r2SCAN+rVV10 predicts that 2D TaOBrI of NbOI2 type with alternating Br–I bridge order and metal pairing across Br (nonpolar reference, fully relaxed) (remark: not checked against measurements; it has no polar well) has a ΔE relative to the polar phase of 0.0 meV per 8-atom cell. r2SCAN+rVV10 gives Janus monolayer NbOClI of NbOI2 type with Cl on top and I on the bottom (in a form with the cell's two metals shifted opposite ways, on its own relaxed lattice) (remark: not checked against measurements) a ΔE relative to the polar phase of 1.24 meV per 8-atom cell.